HfZrGe2O8 (space group I-4m2)
functional: DFT-PBEsol
remark: without LO-TO splitting
maximum zone-center phonon frequency (no LO-TO splitting): 888 cm-1

MgZn5Te6 (space group R3)
functional: SevenNet-0 (machine-learned potential)
remark: without LO-TO splitting
maximum zone-center phonon frequency (no LO-TO splitting): 246 cm-1

SnCdTe2 (space group C2/m), on the lattice of SnGeTe2
functional: DFT-PBE
remark: without LO-TO splitting
maximum zone-center phonon frequency (no LO-TO splitting): 115 cm-1

Al5P4As (space group Imm2)
functional: PET-OMat-S+D3(BJ) (machine-learned potential)
remark: without LO-TO splitting
maximum zone-center phonon frequency (no LO-TO splitting): 454 cm-1